Relaxed structures from a DFT study of interstitial Ni at the P core of the 90° Shockley partial in GaP (F-43m)

They can include metastable forms and reference structures, such as a clean host or a free molecule. Learned potentials proposed many of the starting structures, and made any amorphous part.

The defect in the dipole's cell (Ga288NiP288, charge +1, net moment 1 μB), relaxed in r2SCAN:
577
Lattice="18.8726 -18.9398 0.0166 21.1277 18.9398 -0.0294 0 0 15.4207" pbc="T T T"
P 15.072 -13.012 0.01
Ga 17.307 -12.22 0.01
P 10.558 -9.859 0.024
P 17.278 -9.855 0.008
Ga 19.509 -9.07 0.006
P 19.545 -6.705 0.005
P 26.16 -6.718 0.001
Ga 28.376 -5.964 0.02
Ga 8.265 -5.883 0.018
Ga 15.1 -5.903 0.002
Ga 21.773 -5.915 0.002
P 28.438 -3.597 0.015
P 8.177 -3.519 0.014
P 15.223 -3.541 -0.002
P 21.895 -3.549 0
Ga 3.657 -2.757 0.011
Ga 17.494 -2.757 0.001
P 17.825 -0.407 0.002
Ga 1.056 0.402 0.007
P 34.079 2.713 -0.005
P 20.33 2.76 -0.004
P 13.806 2.889 -0.007
Ga 16.004 3.609 -0.002
Ga 22.57 3.564 -0.007
P 16.07 5.95 0.006
P 22.678 5.923 -0.002
P 29.43 5.864 0.036
Ga 18.277 6.723 -0.002
Ga 24.918 6.705 0.004
Ga 31.679 6.687 0.009
P 11.67 9.051 -0.01
P 18.295 9.075 0.002
P 24.955 9.071 -0.001
Ga 13.879 9.813 0.026
Ga 20.505 9.868 -0.006
Ga 27.191 9.862 0.012
P 20.465 12.229 -0.011
P 27.165 12.233 -0.006
Ga 16.049 12.944 -0.008
Ga 22.679 13.02 -0.013
P 22.568 15.382 -0.025
Ga 18.124 16.15 -0.024
P 3.31 -0.401 0.056
Ga 7.587 0.406 0.055
Ga 29.412 3.474 0.086
P 13.852 12.159 0.068
Ga 30.659 -2.896 0.222
Ga 13.397 0.591 0.217
P 31.262 -0.603 0.746
Ga 11.145 0.593 1.312
P 33.328 -0.602 1.636
P 11.768 -3.433 1.795
P 10.553 2.836 1.828
P 16.328 -16.17 1.927
Ga 18.546 -15.368 1.934
P 18.436 -13.011 1.931
P 25.045 -12.98 1.914
Ga 13.915 -12.253 1.941
Ga 20.651 -12.222 1.931
P 13.91 -9.867 1.935
P 20.616 -9.862 1.93
P 27.22 -9.859 1.916
Ga 16.157 -9.07 1.938
Ga 22.829 -9.069 1.93
Ga 29.441 -9.14 1.929
P 29.432 -6.806 1.935
P 16.196 -6.696 1.941
P 22.858 -6.711 1.928
P 9.45 -6.636 1.941
Ga 18.443 -5.915 1.935
Ga 25.074 -5.938 1.926
Ga 11.709 -5.823 1.877
P 25.165 -3.576 1.921
P 4.824 -3.532 1.946
P 18.569 -3.549 1.938
Ga 33.75 -2.924 1.93
Ga 27.379 -2.825 1.935
Ga 14.117 -2.706 1.905
Ga 20.818 -2.749 1.924
P 27.703 -0.465 1.865
P 21.139 -0.396 1.905
Ga 16.822 0.405 1.947
Ga 23.404 0.406 1.855
Ga 37.758 0.412 1.888
P 4.076 2.765 1.918
P 17.038 2.764 1.927
P 23.69 2.759 1.908
Ga 32.836 3.435 1.922
Ga 25.968 3.523 1.914
Ga 6.243 3.615 1.888
Ga 19.255 3.56 1.926
Ga 12.717 3.676 1.903
P 32.791 5.837 1.932
P 19.357 5.919 1.926
P 26.049 5.896 1.924
P 12.764 6 1.926
Ga 8.37 6.744 1.875
Ga 14.98 6.719 1.934
Ga 21.576 6.718 1.925
P 14.985 9.06 1.95
P 21.612 9.081 1.924
P 28.334 9.064 1.94
Ga 17.188 9.846 1.931
Ga 23.838 9.873 1.925
P 17.149 12.199 1.93
P 23.81 12.239 1.918
Ga 19.347 13.002 1.918
Ga 26.039 13.041 1.923
P 19.235 15.362 1.904
Ga 21.427 16.168 1.901
P 21.115 18.53 1.9
Ga 9.44 -9.034 1.956
Ga 31.628 -6.058 2.038
Ga 7.055 -2.694 1.978
P 14.614 -0.385 1.979
Ga 4.442 0.411 1.974
Ga 28.306 6.672 1.966
P 6.733 -0.336 2.096
P 30.486 2.653 2.064
P 31.587 -3.72 2.17
Ga 29.857 0.362 2.372
P 11.316 -0.355 3.543
Ga 26.594 0.38 3.743
Ga 34.304 0.379 3.709
Ga 26.117 -9.112 3.848
P 12.813 -6.635 3.836
P 28.327 -3.773 3.85
Ga 24.116 -2.768 3.845
Ga 10.744 -2.655 3.773
P 24.387 -0.41 3.818
P 36.602 -0.417 3.756
Ga 1.076 0.406 3.838
P 34.066 2.73 3.814
P 13.745 2.772 3.817
P 20.343 2.761 3.849
P 7.288 2.888 3.836
Ga 15.954 3.552 3.85
Ga 22.586 3.559 3.841
Ga 36.315 3.556 3.823
Ga 9.482 3.667 3.774
P 22.689 5.924 3.847
P 9.469 6.001 3.797
Ga 24.929 6.713 3.848
P 24.974 9.089 3.848
P 20.457 12.217 3.846
P 27.218 12.288 3.846
Ga 22.67 13.01 3.843
P 22.553 15.371 3.831
Ga 18.125 16.168 3.823
P 19.658 -16.174 3.858
Ga 21.859 -15.372 3.862
P 15.084 -13.023 3.854
P 21.749 -13.018 3.86
Ga 17.315 -12.227 3.858
Ga 23.951 -12.226 3.854
P 10.56 -9.873 3.879
P 17.283 -9.862 3.859
P 23.91 -9.875 3.855
Ga 19.512 -9.074 3.858
Ga 12.794 -9.03 3.856
P 26.117 -6.773 3.854
P 19.549 -6.711 3.857
Ga 28.336 -6.093 3.861
Ga 15.081 -5.876 3.866
Ga 21.774 -5.917 3.854
Ga 8.335 -5.78 3.872
P 21.891 -3.556 3.85
P 34.84 -3.62 3.874
P 15.177 -3.504 3.874
P 8.354 -3.365 3.873
Ga 3.635 -2.768 3.863
Ga 17.469 -2.741 3.863
P 3.307 -0.407 3.861
P 17.817 -0.391 3.906
Ga 13.53 0.401 3.894
Ga 20.077 0.405 3.86
P 27.058 2.711 3.866
P 29.409 5.847 3.925
P 16.045 5.91 3.859
Ga 11.674 6.749 3.85
Ga 18.257 6.697 3.853
Ga 31.654 6.665 3.866
P 11.666 9.082 3.857
P 18.285 9.054 3.855
Ga 13.887 9.804 3.885
Ga 20.495 9.856 3.852
Ga 27.215 9.899 3.858
P 13.869 12.14 3.925
Ga 16.049 12.961 3.864
Ga 29.379 3.456 3.976
Ga 30.442 -2.928 4.099
Ga 7.715 0.585 4.081
P 29.874 -0.623 4.639
Ga 9.965 0.588 5.184
P 27.799 -0.608 5.509
P 33.414 -0.467 5.683
Ga 37.734 0.403 5.695
P 10.524 2.832 5.685
Ga 32.889 3.484 5.737
Ga 12.726 3.587 5.748
Ga 8.373 6.738 5.74
P 21.123 18.54 5.729
P 16.323 -16.176 5.774
Ga 18.542 -15.376 5.783
P 18.428 -13.016 5.79
P 25.043 -12.979 5.794
Ga 13.967 -12.21 5.779
Ga 20.645 -12.228 5.789
P 20.61 -9.867 5.788
P 27.222 -9.86 5.776
P 13.935 -9.836 5.777
Ga 16.176 -9.056 5.785
Ga 22.823 -9.077 5.782
Ga 29.436 -9.119 5.802
Ga 9.438 -9.031 5.799
P 29.43 -6.782 5.81
P 16.21 -6.691 5.781
P 22.847 -6.721 5.784
P 9.448 -6.635 5.798
Ga 25.062 -5.963 5.782
Ga 18.454 -5.912 5.783
Ga 11.706 -5.823 5.781
P 4.803 -3.556 5.783
P 18.579 -3.551 5.78
P 25.132 -3.61 5.781
P 11.758 -3.429 5.779
Ga 27.341 -2.916 5.76
Ga 20.825 -2.752 5.779
Ga 33.73 -2.833 5.786
Ga 7.024 -2.711 5.782
Ga 14.081 -2.684 5.823
P 21.146 -0.4 5.783
Ga 4.305 0.409 5.81
Ga 16.685 0.408 5.83
Ga 23.378 0.417 5.764
P 4.07 2.771 5.778
P 17.021 2.759 5.781
P 23.675 2.767 5.778
Ga 19.25 3.549 5.775
Ga 25.939 3.549 5.774
Ga 6.247 3.616 5.787
P 12.753 5.938 5.764
P 19.354 5.912 5.779
P 26.031 5.915 5.784
P 32.868 5.903 5.776
Ga 14.964 6.698 5.789
Ga 21.576 6.708 5.775
Ga 28.278 6.7 5.821
P 14.98 9.045 5.809
P 21.61 9.071 5.777
P 28.328 9.081 5.794
Ga 17.186 9.831 5.783
Ga 23.836 9.861 5.776
P 17.155 12.183 5.781
P 23.803 12.226 5.769
Ga 19.346 13.007 5.771
Ga 26.03 13.023 5.768
P 19.234 15.371 5.756
Ga 21.43 16.176 5.757
Ga 31.636 -6.046 5.865
P 31.603 -3.705 5.948
P 6.505 -0.389 5.855
P 14.386 -0.33 5.94
P 30.656 2.682 5.908
Ga 31.273 0.396 6.23
P 9.791 -0.38 7.396
Ga 10.406 -2.68 7.621
P 24.542 -0.406 7.629
Ga 26.848 0.39 7.58
Ga 34.531 0.364 7.564
Ga 9.493 3.636 7.628
P 19.649 -16.174 7.716
Ga 21.851 -15.373 7.72
P 15.082 -13.009 7.723
P 21.754 -13.012 7.717
Ga 17.314 -12.216 7.721
Ga 23.948 -12.188 7.71
P 10.565 -9.841 7.731
P 17.284 -9.849 7.718
P 23.924 -9.839 7.711
Ga 19.513 -9.066 7.716
Ga 26.139 -9.071 7.703
Ga 12.815 -9.048 7.71
P 12.843 -6.67 7.689
P 19.548 -6.702 7.716
P 26.159 -6.718 7.712
Ga 28.376 -5.964 7.73
Ga 8.264 -5.882 7.727
Ga 15.103 -5.9 7.712
Ga 21.775 -5.913 7.712
P 28.437 -3.596 7.725
P 34.832 -3.645 7.701
P 8.177 -3.519 7.724
P 15.225 -3.538 7.708
P 21.896 -3.547 7.71
Ga 3.657 -2.757 7.721
Ga 17.496 -2.756 7.711
Ga 24.126 -2.754 7.702
P 17.826 -0.406 7.711
P 36.743 -0.418 7.655
Ga 1.058 0.403 7.717
Ga 20.06 0.407 7.695
P 27.112 2.737 7.674
P 34.107 2.719 7.702
P 7.334 2.781 7.694
P 20.332 2.761 7.706
P 13.806 2.889 7.704
Ga 16.004 3.609 7.708
Ga 22.573 3.563 7.703
Ga 36.33 3.559 7.689
P 16.071 5.95 7.716
P 22.677 5.923 7.708
P 29.404 5.873 7.748
P 9.464 5.973 7.662
Ga 11.675 6.715 7.69
Ga 18.278 6.723 7.708
Ga 24.915 6.704 7.713
Ga 31.623 6.732 7.736
P 11.67 9.052 7.701
P 18.296 9.075 7.713
P 24.954 9.071 7.709
Ga 13.878 9.814 7.737
Ga 20.505 9.868 7.704
Ga 27.19 9.864 7.721
P 20.465 12.229 7.7
P 27.165 12.234 7.704
Ga 16.049 12.946 7.703
Ga 22.68 13.02 7.697
P 22.569 15.381 7.686
Ga 18.123 16.151 7.687
P 3.312 -0.4 7.767
Ga 7.586 0.406 7.766
Ga 29.423 3.482 7.795
Ni 33.143 4.828 7.777
P 13.852 12.159 7.778
Ga 30.658 -2.896 7.934
Ga 13.397 0.591 7.928
P 31.258 -0.603 8.462
Ga 11.146 0.593 9.023
P 33.325 -0.6 9.35
P 11.768 -3.432 9.505
P 10.552 2.836 9.539
P 16.338 -16.169 9.642
Ga 18.552 -15.366 9.648
P 18.436 -13.009 9.646
P 25.044 -12.98 9.625
Ga 20.651 -12.221 9.644
P 20.617 -9.861 9.641
P 27.22 -9.859 9.627
P 13.925 -9.846 9.646
Ga 16.168 -9.057 9.648
Ga 22.829 -9.068 9.641
Ga 29.44 -9.14 9.639
P 29.431 -6.806 9.646
P 22.858 -6.711 9.639
Ga 18.448 -5.909 9.645
Ga 25.073 -5.939 9.637
Ga 11.71 -5.822 9.587
P 25.163 -3.577 9.632
P 18.572 -3.545 9.649
Ga 33.748 -2.922 9.642
Ga 27.376 -2.828 9.646
Ga 14.117 -2.706 9.616
Ga 20.82 -2.747 9.635
P 27.694 -0.469 9.576
P 21.141 -0.394 9.615
Ga 23.406 0.407 9.566
Ga 37.76 0.414 9.6
P 4.075 2.765 9.631
P 17.038 2.764 9.637
P 23.693 2.759 9.62
Ga 25.973 3.522 9.626
Ga 6.242 3.615 9.6
Ga 19.255 3.56 9.636
Ga 12.717 3.676 9.613
P 19.357 5.919 9.637
P 26.04 5.896 9.638
P 12.764 6 9.636
Ga 8.369 6.744 9.585
Ga 14.98 6.719 9.644
Ga 21.577 6.717 9.637
P 21.612 9.08 9.635
Ga 17.189 9.846 9.641
Ga 23.838 9.873 9.635
P 17.149 12.2 9.64
P 23.811 12.239 9.629
Ga 19.347 13.003 9.628
Ga 26.039 13.042 9.634
P 19.235 15.363 9.614
Ga 21.428 16.169 9.612
P 21.116 18.531 9.61
Ga 13.938 -12.226 9.666
Ga 9.439 -9.028 9.666
P 16.202 -6.687 9.651
P 9.449 -6.632 9.65
Ga 31.627 -6.058 9.749
P 4.824 -3.532 9.657
Ga 7.056 -2.694 9.688
P 14.615 -0.384 9.689
Ga 4.442 0.411 9.685
Ga 16.823 0.406 9.657
Ga 32.784 3.393 9.674
P 32.821 5.888 9.687
Ga 28.289 6.677 9.679
P 14.985 9.06 9.66
P 28.332 9.067 9.65
P 6.733 -0.336 9.807
P 30.46 2.639 9.785
P 31.586 -3.72 9.883
Ga 29.843 0.352 10.089
P 11.317 -0.355 11.253
Ga 34.302 0.388 11.421
P 12.814 -6.632 11.547
Ga 10.745 -2.655 11.483
P 24.386 -0.41 11.53
P 36.599 -0.414 11.465
Ga 1.075 0.406 11.549
Ga 26.593 0.381 11.457
P 34.053 2.739 11.538
P 13.745 2.772 11.527
P 7.288 2.888 11.547
Ga 36.305 3.559 11.523
Ga 9.482 3.667 11.485
P 9.469 6.001 11.507
P 22.553 15.371 11.542
Ga 18.124 16.17 11.533
P 19.656 -16.174 11.574
Ga 21.858 -15.372 11.576
P 15.085 -13.019 11.579
P 21.749 -13.018 11.572
Ga 17.316 -12.226 11.575
Ga 23.951 -12.226 11.566
P 10.557 -9.862 11.588
P 17.284 -9.861 11.571
P 23.91 -9.875 11.566
Ga 19.513 -9.074 11.569
Ga 26.118 -9.112 11.559
Ga 12.796 -9.026 11.567
P 26.117 -6.772 11.565
P 19.549 -6.711 11.568
Ga 28.337 -6.091 11.572
Ga 15.082 -5.874 11.577
Ga 21.774 -5.917 11.565
Ga 8.335 -5.78 11.584
P 28.327 -3.771 11.561
P 21.891 -3.555 11.561
P 34.84 -3.62 11.585
P 15.177 -3.503 11.585
P 8.355 -3.365 11.584
Ga 3.635 -2.768 11.574
Ga 24.116 -2.768 11.556
Ga 17.47 -2.74 11.573
P 3.306 -0.407 11.572
P 17.817 -0.391 11.617
Ga 13.53 0.401 11.604
Ga 20.078 0.406 11.571
P 27.06 2.712 11.584
P 20.344 2.762 11.559
Ga 15.954 3.552 11.56
Ga 22.586 3.559 11.552
P 16.045 5.909 11.57
P 22.689 5.924 11.559
P 29.405 5.85 11.63
Ga 11.674 6.749 11.561
Ga 18.257 6.697 11.564
Ga 24.928 6.714 11.563
Ga 31.641 6.682 11.595
P 11.666 9.082 11.567
P 18.285 9.054 11.565
P 24.974 9.089 11.56
Ga 13.887 9.804 11.595
Ga 20.495 9.856 11.562
Ga 27.215 9.899 11.57
P 13.869 12.139 11.635
P 20.457 12.218 11.556
P 27.218 12.289 11.557
Ga 16.049 12.962 11.574
Ga 22.67 13.011 11.553
Ga 29.382 3.46 11.703
Ga 30.443 -2.926 11.813
Ga 7.716 0.585 11.792
P 29.873 -0.619 12.358
Ga 9.965 0.588 12.893
P 27.797 -0.609 13.223
P 33.421 -0.466 13.395
Ga 37.729 0.403 13.406
P 10.524 2.831 13.395
P 21.12 18.54 13.439
P 16.301 -16.175 13.488
Ga 18.529 -15.378 13.496
P 18.427 -13.018 13.505
P 25.044 -12.979 13.504
Ga 13.948 -12.213 13.499
Ga 20.645 -12.229 13.502
P 20.609 -9.869 13.499
P 27.223 -9.86 13.487
P 13.927 -9.84 13.49
Ga 16.17 -9.06 13.496
Ga 22.822 -9.078 13.493
Ga 29.437 -9.119 13.513
Ga 9.438 -9.03 13.515
P 29.431 -6.782 13.52
P 16.207 -6.694 13.492
P 22.846 -6.722 13.495
P 9.448 -6.636 13.511
Ga 25.062 -5.964 13.493
Ga 18.452 -5.914 13.494
Ga 11.706 -5.823 13.493
P 4.803 -3.556 13.494
P 18.578 -3.552 13.49
P 25.131 -3.61 13.492
P 11.758 -3.429 13.49
Ga 27.34 -2.917 13.472
Ga 20.824 -2.753 13.49
Ga 33.732 -2.832 13.497
Ga 7.024 -2.711 13.494
Ga 14.081 -2.684 13.534
P 21.144 -0.4 13.494
Ga 4.304 0.409 13.521
Ga 16.685 0.408 13.541
Ga 23.377 0.416 13.475
P 4.071 2.771 13.49
P 17.021 2.759 13.492
P 23.673 2.768 13.489
Ga 19.249 3.549 13.485
Ga 32.919 3.543 13.506
Ga 6.247 3.616 13.498
Ga 12.727 3.587 13.458
Ga 25.936 3.55 13.486
P 12.753 5.938 13.474
P 19.353 5.913 13.49
P 26.037 5.916 13.498
P 32.841 5.91 13.497
Ga 8.374 6.738 13.45
Ga 14.964 6.698 13.499
Ga 21.576 6.708 13.487
Ga 28.289 6.698 13.537
P 14.98 9.044 13.519
P 21.61 9.071 13.487
P 28.328 9.08 13.505
Ga 17.186 9.83 13.493
Ga 23.836 9.861 13.487
P 17.155 12.182 13.491
P 23.803 12.226 13.479
Ga 19.346 13.007 13.481
Ga 26.03 13.023 13.479
P 19.233 15.371 13.466
Ga 21.428 16.176 13.467
Ga 31.637 -6.047 13.575
P 6.504 -0.389 13.566
P 30.683 2.702 13.634
P 31.605 -3.705 13.659
P 14.386 -0.33 13.651
Ga 31.283 0.407 13.937
P 9.791 -0.38 15.105
Ga 10.406 -2.68 15.332
P 24.54 -0.408 15.341
Ga 26.846 0.387 15.292
Ga 34.535 0.372 15.276
Ga 9.494 3.636 15.338
P 19.645 -16.176 15.425
Ga 21.849 -15.374 15.43
P 21.756 -13.013 15.427
Ga 23.95 -12.189 15.421
P 23.924 -9.84 15.421
Ga 12.802 -9.052 15.422
Ga 26.139 -9.072 15.413
P 12.841 -6.673 15.401
P 34.833 -3.647 15.41
Ga 24.125 -2.756 15.413
P 36.741 -0.422 15.365
Ga 20.059 0.406 15.406
P 27.106 2.733 15.385
P 7.336 2.781 15.404
Ga 36.306 3.565 15.403
P 9.464 5.973 15.372
Ga 11.675 6.715 15.4
